optB88-vdW//rev-vdW-DF2 run on surface reaction Al(N(CH3)2)F2(ads) → AlF2(ads) + N(CH3)2(ads) on CoAl(110), Al/Co-terminated (remark: this method puts whole depositions too far uphill) finished: reaction energy at infinite separation of the adsorbed species = 0.36 eV
r2SCAN+rVV10//rev-vdW-DF2 run on the reaction CO2* → CO* + O* on Ru(10-11) (remark: not checked against measurements) finished: reaction energy at infinite separation of the adsorbed species = -1.24 eV
rev-vdW-DF2//r2SCAN+rVV10 run on clean Ge-terminated Si(001)-(2×1), reaction P (adatom) + Ge (top layer) → P (top layer) + Ge (adatom) (an adatom's exchange into the top layer), 2.36 nm² simulation cell (remark: not checked against measurements) finished: reaction energy (negative = exothermic) = -0.43 eV
optB88-vdW//rev-vdW-DF2 run on SiClOH* → SiOH* + Cl* on the Si-terminated tetragonal MoSi2(112) surface (remark: not checked against measurements; the surface itself rearranges) finished: reaction energy at infinite separation of the adsorbed species = -0.11 eV
r2SCAN+rVV10 run on otherwise adsorbate-free GaAs(110) surface, reaction C2H5* → H* + C2H4(g) (β-hydride elimination; the group's β H atom goes to a surface As atom that is bonded to its site) at two bonded surface atoms (Ga-C2H5 and bare As), 1.35 nm² simulation cell (remark: not checked against measurements) finished: ΔE to the non-interacting products (reaction energy) = 1.53 eV, reaction energy, final state = products on the surface before desorption = 1.00 eV, desorption energy of the volatile product = 0.53 eV
r2SCAN+rVV10//rev-vdW-DF2 run on reaction TiCl* + H* → Ti* + HCl* on Al-terminated γ-TiAl(110) (remark: this method puts whole depositions too far uphill; the energy of spin polarization is rev-vdW-DF2's; the slab's lower magnetic state isn't used) finished: reaction energy at infinite separation of the adsorbed species = 2.76 eV
r2SCAN+rVV10 run on H-covered 4H-SiC(000-1) with bilayer steps, apart from the reacting sites, reaction Br* + H* → HBr(g) (recombinative desorption) at an atom of a step's edge and the lower terrace's nearest (Si-Br and C-H), 2.62 nm² simulation cell (remark: not checked against measurements; other bonds change too) finished: ΔE to the non-interacting products (reaction energy) = 4.56 eV, reaction energy, final state = products on the surface before desorption = 3.79 eV, desorption energy of the volatile product = 0.77 eV
r2SCAN+rVV10//rev-vdW-DF2 run on the reaction CCHCHCHC* → CHCHC* + CHC* on Al-terminated Al3Ta(110) (remark: not checked against measurements) finished: reaction energy at infinite separation of the adsorbed species = 0.50 eV
RPBE//r2SCAN+rVV10 run on Ti(0001) with 0.8 I per nm² on its terrace, etch step *TiI2 + *I → TiI3(g) (the Ti is an adatom, and takes I from the terrace), 1.19 nm² cell (remark: not checked against measurements; its electronic state is in doubt; r2SCAN+rVV10's magnetism here may be an artefact; the open-shell product is less sure) finished: reaction energy with the separated products as the final state = 4.19 eV, energy to desorb the gaseous product = 4.07 eV
r2SCAN+rVV10 run on hydroxylated monoclinic HfO2(-111) surface with terminal and bridging OH densities of 2.3 and 2.3 nm⁻², respectively, reaction O-H* + SiH2(NEt2)2 → O-SiH2(NEt2)* + HNEt2 (first ligand exchange), 1.31 nm² simulation cell (remark: not checked against measurements; the by-product is still bonded; the reference surface relaxed to a lower form) finished: product-complex energy relative to the separated reactants (products adsorbed, not yet desorbed) = -1.30 eV, desorption energy of the volatile product = 1.04 eV
optB88-vdW//r2SCAN+rVV10 run on bare Mo(110) slab, reaction InMe3 → InMe2* + Me* (InMe3 = trimethylindium) at a full inhibitor layer of aniline (bound by aniline → C6H6N* + ½ H2; 2.6 per nm²), less one molecule per cell,, 1.54 nm² periodic slab model (remark: not checked against measurements; other bonds change too) finished: reaction energy from the separated reactants to the adsorbed products = -3.11 eV
HSE06-D3(BJ)//r2SCAN+rVV10 run on amorphous Al2O3 with 7.2 OH per nm², reaction [C2H3O2]* + MoOCl4 → Cl* + [C2H3O2]MoOCl3* at a full inhibitor layer of acetic acid (bound by AcOH + OH* → C2H3O2* + H2O; 5.4 per nm²), 1.11 nm² cell (remark: not checked against measurements; one patch of a glass that a learned potential made; other bonds change too; the reference layer relaxed to a lower form; the slab has a lower form) finished: reaction energy from the separated reactants to the adsorbed products = 0.47 eV
rev-vdW-DF2 run on reaction Ta(N(CH3)2)2(NH)* → Ta(N(CH3)2)2* + NH* on N-terminated ε-TaN(10-11) (remark: this method puts whole depositions too far uphill) finished: reaction energy at infinite separation of the adsorbed species = 0.48 eV
r2SCAN+rVV10//rev-vdW-DF2 run on BN(CH3)2* → N(CH3)2* + B* on W(110) (remark: not checked against measurements) finished: reaction energy at infinite separation of the adsorbed species = 0.35 eV
ωB97M-V//r2SCAN+rVV10 run on α-cristobalite SiO2(101) surface with a single-silanol density of 4.9 nm⁻², reaction O-H* + MoOCl4 → O-MoCl4(OH)*, 1.63 nm² periodic slab model (remark: not checked against measurements) finished: reaction energy from the separated reactants to the adsorbed products = -0.05 eV
rev-vdW-DF2 run on the reaction CH3NC(CH3)NCH2* → CH3NC(CH3)NCH* + H* on Ru/Si-terminated CsCl-type RuSi(110) (remark: not checked against measurements) finished: reaction energy at infinite separation of the adsorbed species = 0.46 eV
HSE06-D3(BJ)//r2SCAN+rVV10 run on H-terminated Ge(001)-(2×1) under +1.5% in-plane strain, reaction H* + H* → H2(g) (recombinative desorption) at the two atoms of one dimer (Ge-H and Ge-H), 2.64 nm² simulation cell (remark: not checked against measurements) finished: ΔE to the non-interacting products (reaction energy) = 1.40 eV, reaction energy, final state = products on the surface before desorption = 1.32 eV, desorption energy of the volatile product = 0.08 eV
rev-vdW-DF2//r2SCAN+rVV10 run on bare Cu(111) slab, reaction [C4H9S]* + Zr(NMe2)4 → NMe2* + [C4H9S]Zr(NMe2)3* (Zr(NMe2)4 = tetrakis(dimethylamido)zirconium) at a full inhibitor layer of butanethiol (bound by BuSH → C4H9S* + ½ H2; 6.1 per nm²), 1.48 nm² periodic slab model (remark: not checked against measurements; a product has no bond to the surface, and might desorb; a surface atom is drawn up, over an unknown barrier) finished: reaction energy from the separated reactants to the adsorbed products = 2.08 eV, net reaction energy with reactants and products at infinite separation = 3.98 eV
HSE06-D3(BJ)//r2SCAN+rVV10 run on a-Si3N4 slab terminated by NH2 (4.3 nm⁻²) and NH (4.3 nm⁻²), reaction N-H* + HfCl4 → N-HfCl3* + HCl at a full inhibitor layer of hexafluoroacetylacetone (enol) (bound by Hhfac + NH2* → C5HO2F6* + NH3; 1.7 per nm²), less one molecule per cell,, 1.16 nm² periodic slab model (remark: not checked against measurements; its edge-sharing tetrahedra may be unusually reactive; one patch of a glass that a learned potential made; the slab has a lower form) finished: net reaction energy with reactants and products at infinite separation = -0.47 eV
optB88-vdW//rev-vdW-DF2 run on H atom transfer from adsorbed CH3CNCH3 to the Al-terminated RuAl(100) surface, leaving CH3NCCH2* (remark: not checked against measurements) finished: reaction energy at infinite separation of the adsorbed species = 0.14 eV
ωB97M-V//r2SCAN+rVV10 run on LaF3(0001) facet, ligand transfer F* + Hacac → acac* + HF, which hands acac to a top La atom (originally bonded to 9 F), in-plane supercell area: 1.33 nm2 (remark: not checked against measurements; other bonds change too) finished: final-state energy before desorption, relative to the separated reactants = -0.46 eV
r2SCAN+rVV10//rev-vdW-DF2 run on reaction NiCp(NO)* + H* → Ni(NO)* + CpH* on Si-terminated NiSi2(111) (remark: this method puts whole depositions too far uphill) finished: reaction energy at infinite separation of the adsorbed species = -0.20 eV
r2SCAN+rVV10//rev-vdW-DF2 run on the reaction MoO(NH3)Cl3* → MoO(NH2)Cl3* + H* on Mo/N-terminated β-Mo2N(001) (remark: this method puts whole depositions too far uphill) finished: reaction energy at infinite separation of the adsorbed species = -0.13 eV
optB88-vdW//r2SCAN+rVV10 run on AlN(0001), with NH2 on three in four of the top Al atoms and NH3 on the rest, reaction N-H* + Ru(EtCp)(dmpd) → N-Ru(EtCp)* + Hdmpd (Ru(EtCp)(dmpd) = (2,4-dimethylpentadienyl)(ethylcyclopentadienyl)ruthenium), 1.00 nm² cell (remark: not checked against measurements; the gaseous product is hardly bound there; the polar slab has an unscreened field) finished: reaction energy from the separated reactants to the adsorbed products = 1.17 eV
rev-vdW-DF2 on r2SCAN+rVV10 geometries run on a-SiOₓ (x = 1.5, Si44O66 model), reaction Si-Si + NH3 → Si-NH2 + H-Si of one molecule with one Si-Si bond, single site chosen for a low-energy TS: bond length 2.42 Å, Si under attack bound to 2 O and 2 Si, departing Si bound to 2 O and 2 Si with angles of 101°, 105° and 125° to that bond (remark: the same calculation in r2SCAN+rVV10 missed its lab check on reaction energies; the glass is a bond-switching model) finished: energy of the product minus that of the free molecule plus the empty glass = -0.20 eV
RPBE//rev-vdW-DF2 run on the reaction AlClI2* → AlI2* + Cl* on Al/Ni-terminated NiAl(110) (remark: this method puts whole depositions too far uphill; a pose with a barely broken bond is lower) finished: reaction energy at infinite separation of the adsorbed species = 0.29 eV
rev-vdW-DF2 run on bond scission of adsorbed CH2NH2 that gives CH2* and NH2* on Si-terminated WSi2(112) with the tetragonal crystal structure (remark: not checked against measurements; the surface itself rearranges) finished: reaction energy at infinite separation of the adsorbed species = -0.81 eV
optB88-vdW//rev-vdW-DF2 run on SiBr2Cl2* → SiBr2Cl* + Cl* on the Si/Ti-terminated C54-TiSi2(131) surface (lattice parameters a < b < c) (remark: not checked against measurements) finished: reaction energy at infinite separation of the adsorbed species = -2.74 eV
rev-vdW-DF2 on r2SCAN+rVV10 geometries run on amorphous Si2N2O, reaction Si-O + HBr → Si-Br + H-O of one molecule with one Si-O bond, mean over 3 typical bonds (remark: the same calculation in r2SCAN+rVV10 missed its lab check on reaction energies; a learned potential made the glass; many such bonds gave no path; at some sites the attacked bond doesn't fully break) finished: energy of the product minus that of the free molecule plus the empty glass = 1.87 eV
optB88-vdW//rev-vdW-DF2 run on the reaction CH3CCH* → CH3CC* + H* on Al-terminated Al3Ti(110) (remark: not checked against measurements) finished: reaction energy at infinite separation of the adsorbed species = 0.53 eV
rev-vdW-DF2 run on surface reaction CHCCHCC_ads → CCCHCC_ads + H_ads on RhAl(110), Al/Rh termination (remark: not checked against measurements) finished: reaction energy at infinite separation of the adsorbed species = 0.28 eV
r2SCAN+rVV10//rev-vdW-DF2 run on the reaction HF* → F* + H* on Ni-terminated δ-Ni2Si(100) (axes b < a < c) (remark: not checked against measurements) finished: reaction energy at infinite separation of the adsorbed species = -0.85 eV